In–P bond cleavage in InCl2(H2O)-PH2 (a cluster model of InP) by H3PO4 in aqueous solution, 3 additional explicit water molecules, 1 M etchant, pathway in which the metal first binds the incoming group by B3LYP-D4/C-PCM (remark: this method missed its lab check; the metal has fewer neighbors than in many solids, so may react far more easily than its film; the metal may hold too few waters; ωB97M-V's barriers on metals are below measured ones) → free-energy increase ΔG at 25 °C between the two states identified by ωB97M-V as setting the barrier 48.4 kJ mol⁻¹
gas-phase dissociation Sc(vinyl)Cl2 → Sc(vinyl)Cl + Cl by CCSD(T)//ωB97X-D3(BJ) (remark: not checked against measurements) → 0 K bond dissociation energy 5.37 eV
Cu2O(100) with 5.6 bridging OH/nm² (model of native copper oxide), bis(ethylcyclopentadienyl)ruthenium adsorbed on a full inhibitor layer of acetylacetone (enol) (bound by Hacac + OH* → C5H7O2* + H2O; 2.8 per nm²), 1.43 nm² supercell by transition-state theory on HSE06-D3(BJ)//r2SCAN+rVV10 (remark: not checked against measurements; with estimated vibrations) → log10 of the first-order rate constant for molecular desorption in s⁻¹ at 150 °C 11.3, log10 of the first-order rate constant for molecular desorption in s⁻¹ at 250 °C 12.7
isolated neutral He–Cs diatomic system, lowest electronic state found, classical scattering, repulsive part of the potential, vs. center-of-mass energy by scalar-relativistic ωB97M-V (remark: not checked against measurements) → transport cross section at 100 eV 2.07 Å², transport cross section at 300 eV 1.01 Å², transport cross section at 1000 eV 0.392 Å², transport cross section at 3000 eV 0.146 Å²
alpha-aluminium oxide (space group R-3c), selenium-for-oxygen substitution (Se_O), total magnetic moment 0 μB for q = +4 and 1 μB for q = +3 by DFT-HSE06 (remark: it has rearranged away from the named sites; one charge is never the lowest (negative U); an unsure charge correction) → configuration-coordinate difference ΔQ between the q = +4 and q = +3 equilibrium geometries 3.16 amu^½ Å, ΔR_max between charge states +4 and +3 0.30 Å
magnesium at the Σ5 (310)[001] symmetric tilt grain boundary in fcc aluminum, replacing Al at the most compressed boundary site, coverage of one solute atom per 1.01 nm² by DFT-r2SCAN (remark: this method missed its lab check) → energy of the segregated solute minus that of the solute on a substitutional site in bulk Al 0.01 eV
gas-phase reaction In(iPr-amd)3 + H2O → In(OH)(iPr-amd)2 + HiPr-amd, iPr-amd: N,N'-diisopropylacetamidinato by transition-state theory on ωB97M(2)//PBE0-D3(BJ) (remark: not checked against measurements; the saddle lies below the separated products; the barrier from the reactants' complex may be much higher) → log10 of the effective first-order rate constant in s⁻¹ for 100 Pa of coreactant at 200 °C 0.1, log10 of the effective first-order rate constant in s⁻¹ for 100 Pa of coreactant at 300 °C 0.4, log10 of the effective first-order rate constant in s⁻¹ for 100 Pa of coreactant at 400 °C 0.6
C (space group Fd-3m), Cd on C's site by DFT-r2SCAN (remark: the spin is unsure) → m_loc(Cd), q = +1, PAW-sphere projection 0.43 Bohr magnetons, m_loc(Cd), q = 0, PAW-sphere projection 0.29 Bohr magnetons, m_loc(Cd), q = -1, PAW-sphere projection 0.15 Bohr magnetons
gaseous MgCl(OSiMe3)⁺, doublet, cation of: chloro(trimethylsiloxo)magnesium by ωB97X-D3(BJ) → ZPE 3.124 eV
the gas-phase ligand exchange WH2Cp2 + AlCl3 → WH2CpCl + AlCpCl2 by PW6B95-D3(BJ) on a saddle from the learned potential OrbMol-v2 (remark: not checked against measurements; DFT didn't confirm this saddle) → transition-state energy without ZPE or thermal corrections vs. the free reactants (singlet route, step 2 of 2) 95.0 kJ mol⁻¹
adsorbed cyclo[C(CH2CH3)(SiI3)CHCHCHCH] on the Si-terminated CoSi2(111) surface by detailed balance with unit sticking on rev-vdW-DF2 (remark: this method missed its lab check on binding energies) → log10 of the rate constant for desorption in s⁻¹ at 200 °C 10.6, log10 of the rate constant for desorption in s⁻¹ at 300 °C 11.9, log10 of the rate constant for desorption in s⁻¹ at 400 °C 12.8
C2H4(a) → 2 CH2(a) over Ir(111) by harmonic transition-state theory on optB88-vdW//rev-vdW-DF2 (remark: the same calculation in rev-vdW-DF2 missed its lab check on barriers) → log10 of the forward rate constant in s⁻¹ at 200 °C -2.4, log10 of the forward rate constant in s⁻¹ at 300 °C 0.4, log10 of the forward rate constant in s⁻¹ at 400 °C 2.3, log10 of the site-normalized backward rate constant in s⁻¹ at unit coverages, 300 °C 2.9, log10 of the probability of reaction per surface impingement from the gas at 300 °C -5.1
hexagonal indium(III) arsenide (space group P63mc), extrinsic-type stacking fault on the (0001) plane, repeat distance 53 Å by TASK on r2SCAN geometries (remark: not checked against measurements) → calculated band gap of the unfaulted crystal 0.740 eV
hydroxylated monoclinic ZrO2(-111) facet bearing 4.5 bridging OH groups per square nanometer, HfCl4 adsorbed on a full inhibitor layer of acetylacetone (enol) (bound by Hacac + OH* → C5H7O2* + H2O; 3.0 per nm²), less one molecule per cell,, 1.33 nm² slab cell, gas phase at 10 Pa by transition-state theory on ωB97M-V//r2SCAN+rVV10 (remark: not checked against measurements; the reference layer relaxed to a lower form; with estimated vibrations) → log10(equilibrium coverage) of the molecularly adsorbed species at 250 °C, as a fraction of sites and with reactions neglected 0.0
transition state of the gas-phase reaction HfCp2Cl2 + Si(OH)(NH2)3 → Hf(OSi(NH2)3)Cp2Cl + HCl, singlet path; second reactant: a molecular model of a silanol on nitride; surface modeled: silicon nitride by ωB97X-D3(BJ) → interatomic distance R(Hf-Cl) of the cleaving bond 3.38 Å, Mayer bond order of the breaking Hf–Cl bond 0.36, interatomic distance R(H-O) of the cleaving bond 1.06 Å, Mayer bond order of the breaking H–O bond 0.62, r_Hf–O (forming bond) 2.12 Å, BO_Mayer(Hf–O) of the forming bond 0.58
zinc-blende SiGe (space group F-43m), P on Ge's site next to P on Si's site, an ordered alloy, in its lowest form at each charge by DFT-r2SCAN (remark: not checked against measurements) → relaxation volume in charge state +1 with the Fermi level at the valence band maximum -2.6 Å³, trace of the relaxation volume tensor for q = +1, EF at the CBM -5.4 Å³, strain derivative of the defect formation energy, dE_f/dε, for biaxial tension in the (001) plane, q = +1, EF at the VBM 18 meV/%, strain derivative of the defect formation energy for uniaxial stress along [110] (tensile strain positive), charge state +1, EF at the VBM, minimum over defect orientations -29 meV/%, max. dE_f/dε over orientations (uniaxial stress ∥ [110], tensile ε > 0, q = +1, EF = E_VBM) 46 meV/%